First-principles data

sodium oxide (110) on Si3Ge(112) [diamond structure (110)]
functional: r2SCAN+rVV10
work of separation (WoS): 2.05 J/m^2
minimum atom–atom distance between film and substrate: 1.72 Å
interfacial dipole shift: -3.81 eV

tetragonal CuIn3Sb2Te2 in P-4m2
functional: r²SCAN
enthalpy of formation: -0.30 eV per atom

holmium monosulfide (100) on tungsten monoboride (112)
functional: r2SCAN+rVV10
work of separation (WoS): 2.14 J/m^2
minimum atom–atom distance between film and substrate: 2.41 Å
contact potential across the interface: -2.51 eV

indium monoselenide (0001) (P63/mmc)/beryllium telluride (110) junction, lattice match 3
functional: r2SCAN+rVV10 with HSE06 band edges
E_v(InSe) - E_v(BeTe): -0.170 eV
E_c(InSe) - E_c(BeTe): -1.43 eV

ML tin diselenide/titanium(0001) interface
functional: r2SCAN+rVV10
remark: the sheet didn't stay whole
work of adhesion W_adh for rigid separation: 6.88 J/m^2
equilibrium interlayer distance d_eq: 1.85 Å
contact work function: 4.65 eV
vacuum level change (sheet-covered minus bare surface): 1.09 eV

F-43m GaSb(110) on F-43m SiGe(110)
functional: r2SCAN+rVV10 with HSE06 band edges
E_v(GaSb) - E_v(SiGe): -0.0372 eV
E_c(GaSb) - E_c(SiGe): -0.431 eV

germanium(110) contacted by pentatungsten trisilicide
functional: r2SCAN with HSE06 band edges
Φ_Bn: 0.595 eV
Φ_Bp: 0.0573 eV

magnesium silicon nitride (100) on calcium sulfide (100)
functional: r2SCAN+rVV10
work of separation (WoS): 0.829 J/m^2
minimum atom–atom distance between film and substrate: 2.42 Å
interfacial dipole shift: 0.0409 eV

Si0.96875Ge0.03125/Si0.90625Sn0.09375 heterostructure, (001) orientation, at the in-plane lattice constant of Ge
functional: HSE06+SOC
E_c(Si0.90625Sn0.09375) - E_c(Si0.96875Ge0.03125): 0.176 eV
E_v(Si0.96875Ge0.03125) - E_v(Si0.90625Sn0.09375): -0.0750 eV
calculated band gap of Si0.96875Ge0.03125: 0.460 eV

orthorhombic SrMgAg2 in Pnma
functional: r²SCAN
total magnetic moment per atom: 0.00 μ_B/atom

indium monoselenide (0001) (P-6m2) with a body-centered cubic tungsten(110) overlayer
functional: r2SCAN+rVV10 with HSE06 band edges
remark: this method failed a lab check: a barrier's change between two metals on one substrate
Φ_Bn: 0.792 eV
Φ_Bp: 0.310 eV

P4/mmm MnIr(112) on Im-3m W(110)
functional: r2SCAN+rVV10
work of separation (WoS): 4.74 J/m^2
minimum atom–atom distance between film and substrate: 2.43 Å
contact potential across the interface: -0.691 eV

BaMg2Sb2(0001) on barium stannate (110), lattice match 2
functional: r2SCAN+rVV10
work of separation (WoS): 1.16 J/m^2
minimum atom–atom distance between film and substrate: 1.92 Å
interfacial dipole shift: -0.495 eV

vertical PtSeTe/platinum diselenide heterostructure of monolayers
functional: r2SCAN+rVV10
binding energy E_b: 15.1 meV Å⁻²
van der Waals gap: 3.58 Å
dipole-induced potential step at the interface: -0.198 eV

dicobalt silicide (100) on Ca2ZnN2(001)
functional: r2SCAN+rVV10
remark: this method failed a lab check: work of separation
work of separation (WoS): 2.62 J/m^2

potassium lutetium sulfide (10-14)/lead selenide (111) junction
functional: r2SCAN+rVV10 with HSE06 band edges
E_v(KLuS2) - E_v(PbSe): -1.34 eV
E_c(KLuS2) - E_c(PbSe): 1.63 eV